DFT results

Within DFT (PBEsol), KLi2SbS4 (space group I-42m) is found to have a cell volume per atom of 23.3 Å^3/atom.
CdCuOS (space group P4/nmm) (+0.75% biaxial strain in the (100) plane) was studied in DFT (PBEsol), where its density of states N(E) averaged over approximately EF ± 0.2 eV equals 0.309 states/eV per atom, its strain energy equals 0.570 meV atom⁻¹ and its average of the two in-plane principal stresses (tension taken as positive) equals 0.821 GPa.